Calculated properties

C$_6$H$_8$N$_3$O$_9$PPb (P-1, triclinic) was studied in r²SCAN+rVV10, where its number of 6s electrons per lead atom in filled states equals 1.9, its centre of gravity of the occupied Pb 6s states with respect to the top of the valence band equals -4.63 eV, its number of 6p electrons per lead atom in filled states equals 0.9, its centre of gravity of the occupied Pb 6p states with respect to the top of the valence band equals -3.72 eV, its number of 2p electrons per carbon atom in filled states equals 2.9 and its centre of gravity of the occupied C 2p states with respect to the top of the valence band equals -4.51 eV.

Within DFT (r2SCAN), Al$_3$Ir$_2$NiScTi$_2$ (Amm2, orthorhombic) is found to have a number of 3d electrons per scandium atom in filled states of 1.9, an occupied Sc 3d band center relative to the Fermi level of -2.33 eV, a number of 3d electrons per titanium atom in filled states of 2.8, an occupied Ti 3d band center relative to the Fermi level of -2.18 eV, a number of 3d electrons per nickel atom in filled states of 8.9 and an occupied Ni 3d band center relative to the Fermi level of -2.26 eV.

GeRuSiY (P2$_1$/m, monoclinic) was studied in DFT (r2SCAN), where its number of 4d electrons per yttrium atom in filled states equals 2.1, its occupied Y 4d band center relative to the Fermi level equals -2.67 eV, its number of 4d electrons per ruthenium atom in filled states equals 7.6, its occupied Ru 4d band center relative to the Fermi level equals -2.96 eV, its number of 4s electrons per germanium atom in filled states equals 1.3 and its occupied Ge 4s band center relative to the Fermi level equals -9.19 eV.

AlCo$_2$Lu$_2$ (Immm, orthorhombic) was studied in DFT (r2SCAN), where its number of 5d electrons per lutetium atom in filled states equals 2.2, its occupied Lu 5d band center relative to the Fermi level equals -2.33 eV, its number of 4f electrons per lutetium atom in filled states equals 14, its occupied Lu 4f band center relative to the Fermi level equals -4.56 eV, its number of 3d electrons per cobalt atom in filled states equals 7.9 and its occupied Co 3d band center relative to the Fermi level equals -1.90 eV.